Formula	Space group	System	Theory	Lowest q = 0 optical phonon frequency ν_opt (minus sign if imaginary) [cm⁻¹]
Zn4S2SeTe	Pmm2	-	MACE-MPA-0 (machine-learned potential)	44.09
Bi2Te3	R-3m	+2.4% biaxial strain in the (0001) plane, other dimensions held	GFN1-xTB (tight binding)	42.55
ZrPbO2Se	P4/mmm	10 GPa	MACE-MPA-0 (machine-learned potential)	-199.8
BiCsO2	R-3m	-	GGA-PBE	-95.67
cubic SrTiO3	Pm-3m	-	SCAN	122.5
In3As2Sb	Pm	-	GGA-PBE	32.43
cubic Laves phase Au2Na	-	-	GGA-PBEsol	59.81
Hg2MgSTe2	P3m1	-	r²SCAN	14.89
AlNi2W	Fm-3m	-	PET-OMat-S (machine-learned potential)	139.2
MgZnPI	P3m1	+1.6% biaxial strain in the (0001) plane	PET-OMat-S (machine-learned potential)	42.83
vacancy-ordered double perovskite SnCs2I6	-	-	r²SCAN	12.06
ZrPI	-	2D sheet, in-plane ε_xx = ε_yy = +3%	GGA-PBEsol	86.60